Calculations on Au5Ag6Mg (C2/m, no. 12) with r²SCAN yield an Ag-4d N(E_F) per eV per Ag atom of 0.040 and an Au-5d N(E_F) per eV per Au atom of 0.087.

With r²SCAN, we obtain for BiRhMg3 (Pm, no. 6) a Rh-4d N(E_F) per eV per Rh atom of 0.39, a Bi-6s N(E_F) per eV per Bi atom of 0.023 and a Bi-6p N(E_F) per eV per Bi atom of 0.43.

Calculations on MoWTa2 (P4/mmm, no. 123) with r²SCAN yield a Ta-5d N(E_F) per eV per Ta atom of 0.45, a W-5d N(E_F) per eV per W atom of 0.70 and a Mo-4d N(E_F) per eV per Mo atom of 0.71.

With r²SCAN, we obtain for In2AuPd (P-3m1, no. 164) a Pd-4d N(E_F) per eV per Pd atom of 0.16, an Au-5d N(E_F) per eV per Au atom of 0.066, an In-5s N(E_F) per eV per In atom of 0.090 and an In-5p N(E_F) per eV per In atom of 0.51.

Calculations on Zn3Pd2Y3 (P-62m, no. 189) with r²SCAN yield an Y-4d N(E_F) per eV per Y atom of 0.90, a Pd-4d N(E_F) per eV per Pd atom of 0.093 and a Zn-3d N(E_F) per eV per Zn atom of 0.006.

With r2SCAN+rVV10, we obtain for PuInCsSe3 (P2_1/m, no. 11) an In-5s N(E_F) per eV per In atom of 0.12, an In-5p N(E_F) per eV per In atom of 0.092, a Pu-6d N(E_F) per eV per Pu atom of 0.037, a Pu-5f N(E_F) per eV per Pu atom of 1.70 and a Se-4p N(E_F) per eV per Se atom of 0.15.

Calculations on CrFeNi2 (P4/mmm) with r²SCAN yield a Cr-3d N(E_F) per eV per Cr atom of 0.29, a Fe-3d N(E_F) per eV per Fe atom of 0.89 and a Ni-3d N(E_F) per eV per Ni atom of 0.29.

Calculations on Ag8Cu (I4/mmm, no. 139) with r²SCAN yield a Cu-3d N(E_F) per eV per Cu atom of 0.072 and an Ag-4d N(E_F) per eV per Ag atom of 0.038.